Computed values

N₂H₄ on Mo(110) in the presence of preadsorbed acac (2.3 ligands/nm²), 1.75 nm² cell, acac: acetylacetonate
functional: rev-vdW-DF2
remark: the layer has a lower arrangement that the search missed
net atoms-in-molecules (AIM) charge of the adsorbate: 0.13 e
ΔΦ (after minus before adsorption): -0.34 eV
ω_max of the adsorbate (harmonic): 3362 cm⁻¹

NH₃ on F-precovered Ru(0001) (11.8 F/nm²), A = 1.02 nm²
functional: rev-vdW-DF2
net atoms-in-molecules (AIM) charge of the adsorbate: 0.31 e
ΔΦ (after minus before adsorption): -0.41 eV
ω_max of the adsorbate (harmonic): 3395 cm⁻¹

cyclo-CH₂CH₂CH₂CHCHCH adsorption structure on Rh(100)
functional: rev-vdW-DF2
net atoms-in-molecules (AIM) charge of the adsorbate: -0.03 e
work-function difference between the surface with and without the adsorbate, one adsorbate per 1.16 nm²: -0.96 eV
ω_max of the adsorbate (harmonic): 3022 cm⁻¹

SiH4 adsorbed on Co/Si-terminated CoSi(100) precovered with 1.9 (Cp) per nm², 1.56 nm² cell
functional: rev-vdW-DF2
net atoms-in-molecules (AIM) charge of the adsorbate: -0.10 e
ΔΦ (after minus before adsorption): 0.14 eV
ω_max of the adsorbate (harmonic): 2076 cm⁻¹

N2H4 adsorbed on Ir(111) precovered with 1.9 acac per nm², 1.61 nm² cell, acac: acetylacetonate
functional: rev-vdW-DF2
net atoms-in-molecules (AIM) charge of the adsorbate: 0.23 e
ΔΦ (after minus before adsorption): -0.14 eV
ω_max of the adsorbate (harmonic): 3359 cm⁻¹

SiH₃SiH₂SiH₂* on (CH₃)₃CN-precovered Si-terminated t-MoSi₂(112) (2.4 (CH₃)₃CN per nm²), A = 1.65 nm²
functional: rev-vdW-DF2
net atoms-in-molecules (AIM) charge of the adsorbate: -0.15 e
ΔΦ (after minus before adsorption): 0.30 eV
ω_max of the adsorbate (harmonic): 2176 cm⁻¹